{"formula": "IrOBr", "sg": "Pmmn", "xc": "HSE06+D3(BJ)", "remark": "doubtful: it includes the strain energy of another functional's geometry", "heat of formation [eV/atom]": -0.37}
{"formula": "HfScAl", "sg": "P63/mmc, No. 194", "xc": "MACE-MPA-0 (machine-learned potential)", "heat of formation [eV/atom]": -0.24}
{"formula": "La2CoNiCu2Si4", "sg": "P4mm, No. 99", "xc": "DFT (r2SCAN)", "unit-cell edge length a [Å]": 4.117, "c-axis lattice parameter [Å]": 9.707, "density [g/cm³]": 6.406, "average nearest-neighbour interatomic distance [Å]": 2.524, "minimum distance from Cu to its nearest neighbors [Å]": 2.448, "maximum first-shell bond length around copper [Å]": 2.475}
{"formula": "Ca2LiIn3Al4", "sg": "P-4m2, No. 115", "xc": "HSE12s", "remark": "doubtful", "density of states within about 0.2 eV of the Fermi energy [states/eV per atom]": 0.187}
{"formula": "Cd2SnO3", "sg": "P-3m1, No. 164", "xc": "DFT (r2SCAN)", "unit-cell edge length a [Å]": 3.416, "c-axis lattice parameter [Å]": 8.450, "density [g/cm³]": 7.612, "average nearest-neighbour interatomic distance [Å]": 2.402}
{"formula": "ordered W0.5Mo0.5", "sg": "Fd-3m, No. 227", "xc": "hybrid DFT (HSE06)", "remark": "doubtful", "average vF [10⁵ m/s]": 5.373}
{"formula": "Gd2Si2O7", "sg": "C2/m, No. 12", "xc": "DFT (PBEsol)", "bulk modulus [GPa]": 137}
{"formula": "Hf2Pt3Cu3", "sg": "Pmmm, No. 47", "xc": "DFT (r2SCAN)", "unit-cell edge length a [Å]": 3.962, "unit-cell parameter b [Å]": 4.019, "c-axis lattice parameter [Å]": 7.652, "density [g/cm³]": 15.44, "average nearest-neighbour interatomic distance [Å]": 2.749, "minimum distance from Pt to its nearest neighbors [Å]": 2.750}
{"formula": "La3CuSnS7", "sg": "P63, No. 173", "xc": "hybrid DFT (HSE06)", "calculated band gap [eV]": 2.97}
{"formula": "MnFe5Ga4", "sg": "P4/mmm, No. 123", "xc": "hybrid DFT (HSE06)", "density of states within about 0.2 eV of the Fermi energy [states/eV per atom]": 0.328, "spin polarization near EF [%]": -30.28, "highest spin moment of any atom [μ_B]": 3.354}
{"formula": "paramontroseite VO2", "sg": "Pnma", "xc": "vdW-DF-C09", "density of states within about 0.4 eV of the Fermi energy [states/eV per atom]": 0.515, "spin polarization near EF [%]": 88.79, "highest spin moment of any atom [μ_B]": 1.003}
{"formula": "CoAu5In2Bi2", "sg": "P3m1, No. 156", "case": "under an applied pressure of 2 GPa", "xc": "DFT (PBEsol)", "remark": "doubtful", "density of states within about 0.2 eV of the Fermi energy [states/eV per atom]": 0.475}